Calculated properties

| compound | system | theory | result |
|---|---|---|---|
| the intermediate in the aqueous cleavage of the B-O bond of B(OH)2-OSi(OH)3 (a cluster model of borosilicate glass) by H3PO4 | no further explicit waters, etchant at 1 mol/L, associative path; at this point: adduct | ωB97M-V/SMD//B3LYP-D4 | B-O Wiberg bond order (bond to the leaving group) 0.48; intrinsic atomic orbital charge on the central B 0.92 e; intrinsic atomic orbital charge on the leaving O -0.74 e |
| the first intermediate in the aqueous cleavage of the B-O bond of B(OH)2-OSi(OH)3 (a cluster model of borosilicate glass) by HF | 1 further explicit water, etchant at 1 mol/L, associative path; at this point: adduct | ωB97M-V/SMD//B3LYP-D4 | B-O Wiberg bond order (bond to the leaving group) 0.77; intrinsic atomic orbital charge on the central B 0.94 e; intrinsic atomic orbital charge on the leaving O -0.93 e; B-F Wiberg bond order (new bond) 0.55 |